DFT results

PBEsol on HSE06 geometries predicts that Ge on Ga's site next to Mn on Ga's site in wurtzite GaN in P63mc (charge +1, spin 2, about C1 symmetry, nucleus: Ga with 4 N at 1.93 to 1.95 Å, 3.21 Å from the atom with the most spin) has a ⁶⁹Ga nuclear quadrupole coupling eQV_zz/h of 2.47 MHz and a net unpaired spin inside the atomic Voronoi polyhedron of 0.016 electrons.